Computed values

According to G0W0@ωB97X-D3(BJ)//ωB97X-D3(BJ), gaseous Sn(MeCp)2 (name: bis(methylcyclopentadienyl)tin) (remark: not checked against measurements) has a binding energy of occupied level 14, counted from the highest, with levels of like energy grouped of 16.4 eV, a binding energy of occupied level 15, counted from the highest, with levels of like energy grouped of 17.4 eV, a binding energy of occupied level 16, counted from the highest, with levels of like energy grouped of 17.7 eV, a binding energy of occupied level 17, counted from the highest, with levels of like energy grouped of 21.0 eV, a binding energy of occupied level 18, counted from the highest, with levels of like energy grouped of 21.9 eV and a binding energy of occupied level 19, counted from the highest, with levels of like energy grouped of 23.6 eV.

At the r2SCAN meta-GGA level, Si on Ga's site next to interstitial F in wurtzite GaN [P63mc] (charge 0, Cs symmetry, local vibrational mode: the 8th highest of 10 found about its light atoms, in a phonon gap) (remark: its lab check passed, but had no case like this; further local modes may be missing) shows a Δω_harm (²⁸Si→³⁰Si at defect Si) of -4.6 cm^-1.

At the HSE06 hybrid DFT level, La on Hf's site next to W on Hf's site in monoclinic HfO2 [P21/c] (charge -1, spin 1, about C1 symmetry, nucleus: La with 7 O at 2.24 to 2.45 Å, part of the defect, 3.36 Å from the atom with the most spin) shows a N↑ − N↓ in the atom's Voronoi cell of 0.002 electrons and an atomic f spin population ρf (PAW sphere) of 0.001 electrons.

At the r2SCAN meta-GGA level, an O atom (bonded to 3 Ga; 3.56 Å from the defect) at interstitial H (charge -1; as H on metal; nearest metals Ga at 1.7 Å, Ga at 1.8 Å, Ga at 2.7 Å, Ga at 3.2 Å and Ga at 3.2 Å) in amorphous In-Ga oxide (In:Ga = 1:5) (remark: not checked against measurements; a learned potential made the glass; usually not the lowest form at this charge; without the cell's charged background, about 0.2 eV higher per unit of positive charge; with the core hole its sign may differ) shows an O 1s binding energy shift in the initial-state approximation, relative to the O mean in the pristine film of -0.04 eV and an O 1s BE shift (initial state only, same atom, defective minus pristine) of 0.03 eV.